C10H14O2 in P2_1/c | r²SCAN+rVV10 | volume 8.3 Å³/atom
ordered K0.5Li0.5US2 in Cmcm | DFT (r2SCAN) | volume 24.7 Å³/atom